{"compound": "Al1 Zr3 (1 0 0)", "space_group": "Pm-3m", "system": "ZrAl termination above 2 Zr and, on the other side, 2 Zr termination above ZrAl", "method": "r2SCAN", "mean surface energy [J/m²]": 1.79, "mean tensile surface stress averaged over directions [N/m]": 2.1}
{"compound": "alpha-magnesium antimonide", "system": "Mg-site Cu (Cu_Mg), site 2d at 1/3 2/3 0.37, in the growth that favours it most", "method": "r²SCAN+rVV10 with HSE06 band edges", "formation energy with Fermi level in mid gap [eV]": 0.61}